VNbMo4 (P-3m1); PET-OMat-S (machine-learned potential); VRH shear modulus G: 81.01 GPa; E_VRH: 217.2 GPa; elastic tensor component C11: 332.2 GPa; elastic tensor component C12: 166.2 GPa; elastic tensor component C13: 186.5 GPa; elastic tensor component C33: 304.7 GPa
Mn3Ga2Al (Cmmm); PET-OMat-S (machine-learned potential); VRH shear modulus G: 72.63 GPa; E_VRH: 179.7 GPa; Poisson's ratio (Hill): 0.237; polycrystalline longitudinal sound velocity: 5.527 km s⁻¹; isotropic aggregate VS: 3.246 km s⁻¹; elastic-constant Debye temperature TD: 452.1 K
CuAl3N2S2 (P-4m2); MACE-MPA-0 (machine-learned potential); VRH shear modulus G: 50.58 GPa; E_VRH: 133.6 GPa; elastic tensor component C11: 212.6 GPa; elastic tensor component C12: 57.60 GPa; elastic tensor component C13: 103.4 GPa; elastic tensor component C33: 165.8 GPa
Cd2Zn2SeTe3 (Pmm2); Stillinger-Weber (force field); VRH shear modulus G: 22.43 GPa; E_VRH: 58.85 GPa; Poisson's ratio (Hill): 0.312; polycrystalline longitudinal sound velocity: 3.773 km s⁻¹; isotropic aggregate VS: 1.973 km s⁻¹; elastic-constant Debye temperature TD: 212.8 K
Hg4Zn4Se7S (P1); Stillinger-Weber (force field); VRH shear modulus G: 23.49 GPa; E_VRH: 62.41 GPa; highest Γ-point phonon frequency of the simulation cell: 418.0 cm-1; HgZnS2–HgZnSe2 mixing energy (Pna21 endmembers as reference): 1.200 meV atom⁻¹; Poisson's ratio (Hill): 0.329; polycrystalline longitudinal sound velocity: 3.663 km s⁻¹
Ti2Mn2AlGa3 (I4mm); DFT (r2SCAN) (remark: doubtful); VRH shear modulus G: 69.05 GPa; E_VRH: 170.6 GPa; highest Γ-point phonon frequency of the simulation cell: 310.4 cm-1; TiMnAl2–TiMnGa2 mixing energy (P4/mmm endmembers as reference): -1.905 meV atom⁻¹; Poisson's ratio (Hill): 0.235; polycrystalline longitudinal sound velocity: 5.679 km s⁻¹
ordered In0.5Al0.5Se (Pnma); PET-OMat-S (machine-learned potential); VRH shear modulus G: 8.09 GPa; E_VRH: 19.81 GPa; Poisson's ratio (Hill): 0.225; polycrystalline longitudinal sound velocity: 2.331 km s⁻¹; isotropic aggregate VS: 1.389 km s⁻¹; elastic-constant Debye temperature TD: 147.8 K
Hf2ZrTa3Ti6 (Cmmm); PET-OMat-S (machine-learned potential); VRH shear modulus G: 33.16 GPa; E_VRH: 90.30 GPa; Poisson's ratio (Hill): 0.362; polycrystalline longitudinal sound velocity: 4.040 km s⁻¹; isotropic aggregate VS: 1.880 km s⁻¹; elastic-constant Debye temperature TD: 236.8 K
Ag2Zn2In2Se5S (P1); DFT (PBEsol) (remark: doubtful: it relaxed to a cell whose proportions differ from the given one's by over 8%); VRH shear modulus G: 18.40 GPa; E_VRH: 49.92 GPa; highest Γ-point phonon frequency of the simulation cell: 294.8 cm-1; AgZnInS3–AgZnInSe3 mixing energy (Cm endmembers as reference): 3.407 meV atom⁻¹; Poisson's ratio (Hill): 0.357; polycrystalline longitudinal sound velocity: 3.853 km s⁻¹
wolframite-type GaTaO4 (P2/c); DFT (PBEsol); VRH shear modulus G: 89.14 GPa; E_VRH: 234.6 GPa; Poisson's ratio (Hill): 0.316; polycrystalline longitudinal sound velocity: 6.350 km s⁻¹; isotropic aggregate VS: 3.295 km s⁻¹
HgGa4P4S (R3m); PET-MAD-S 1.6 (machine-learned potential); VRH shear modulus G: 42.43 GPa; E_VRH: 106.8 GPa; elastic tensor component C11: 133.8 GPa; elastic tensor component C12: 42.80 GPa; elastic tensor component C13: 37.03 GPa; elastic tensor component C33: 164.3 GPa
Cs4TlICl4 (I4/m); PET-OMat-S (machine-learned potential); VRH shear modulus G: 5.50 GPa; E_VRH: 14.21 GPa; highest Γ-point phonon frequency of the simulation cell: 120.6 cm-1; Cs4TlCl5–Cs4TlI5 mixing energy (I4 endmembers as reference): 10.38 meV atom⁻¹; Poisson's ratio (Hill): 0.292; polycrystalline longitudinal sound velocity: 2.251 km s⁻¹
LuNbAl4 (F-43m); optB88-vdW; VRH shear modulus G: 79.99 GPa; E_VRH: 192.9 GPa; elastic tensor component C11: 223.7 GPa; elastic tensor component C12: 52.18 GPa; elastic tensor component C44: 76.36 GPa; Poisson's ratio (Hill): 0.206
RuAl5 (P4/mmm); MACE-MPA-0 (machine-learned potential); VRH shear modulus G: 36.22 GPa; E_VRH: 96.94 GPa; elastic tensor component C11: 184.1 GPa; elastic tensor component C12: 66.26 GPa; elastic tensor component C13: 82.47 GPa; elastic tensor component C33: 102.3 GPa
PtAuAg2 (P-6m2); SevenNet-0 (machine-learned potential); VRH shear modulus G: 19.91 GPa; E_VRH: 56.90 GPa; elastic tensor component C11: 170.4 GPa; elastic tensor component C12: 130.2 GPa; elastic tensor component C13: 108.1 GPa; elastic tensor component C33: 167.8 GPa
TaRhSn (F-43m); DFT (PBEsol); VRH shear modulus G: 74.26 GPa; E_VRH: 196.2 GPa; elastic tensor component C11: 272.5 GPa; elastic tensor component C12: 137.9 GPa; elastic tensor component C44: 79.31 GPa
Ca2Cu2Ge2C (C2/m); PET-OMat-S (machine-learned potential); VRH shear modulus G: 34.01 GPa; E_VRH: 87.00 GPa; Poisson's ratio (Hill): 0.279; polycrystalline longitudinal sound velocity: 4.792 km s⁻¹; isotropic aggregate VS: 2.653 km s⁻¹; elastic-constant Debye temperature TD: 336.4 K
Ba3As2Sb (P-62m); DFT (PBEsol); VRH shear modulus G: 15.15 GPa; E_VRH: 39.67 GPa; elastic tensor component C11: 55.14 GPa; elastic tensor component C12: 30.54 GPa; elastic tensor component C13: 23.48 GPa; elastic tensor component C33: 49.15 GPa
BaZnSi3 (I4mm); MACE-MPA-0 (machine-learned potential); VRH shear modulus G: 23.30 GPa; E_VRH: 61.74 GPa; elastic tensor component C11: 83.67 GPa; elastic tensor component C12: 45.42 GPa; elastic tensor component C13: 43.35 GPa; elastic tensor component C33: 98.57 GPa
InAlO3 (R3m); DFT (PBEsol); VRH shear modulus G: 88.61 GPa; E_VRH: 231.2 GPa; elastic tensor component C11: 303.2 GPa; elastic tensor component C12: 156.5 GPa; elastic tensor component C13: 132.1 GPa
NaGaGeSeS3 (P1); PET-OMAD-S (machine-learned potential); VRH shear modulus G: 10.26 GPa; E_VRH: 26.79 GPa; highest Γ-point phonon frequency of the simulation cell: 383.9 cm-1; NaGaGeS4–NaGaGeSe4 mixing energy (I-4 endmembers as reference): 0.612 meV atom⁻¹; Poisson's ratio (Hill): 0.306; polycrystalline longitudinal sound velocity: 3.355 km s⁻¹
TaNbRh2Pt2Zn2 (C222); SevenNet-l3i5 (machine-learned potential); VRH shear modulus G: 51.02 GPa; E_VRH: 141.2 GPa; Poisson's ratio (Hill): 0.383; polycrystalline longitudinal sound velocity: 4.469 km s⁻¹; isotropic aggregate VS: 1.944 km s⁻¹; elastic-constant Debye temperature TD: 262.8 K
V6PtZn (Pm-3); MACE-MPA-0 (machine-learned potential); VRH shear modulus G: 62.18 GPa; E_VRH: 164.5 GPa; elastic tensor component C11: 254.4 GPa; elastic tensor component C12: 104.9 GPa; elastic tensor component C44: 54.98 GPa; Poisson's ratio (Hill): 0.323
YIrRh2C (P4/mmm); PET-OMat-S (machine-learned potential); VRH shear modulus G: 74.15 GPa; E_VRH: 198.7 GPa; elastic tensor component C11: 264.7 GPa; elastic tensor component C12: 161.0 GPa; elastic tensor component C13: 163.4 GPa; elastic tensor component C33: 376.1 GPa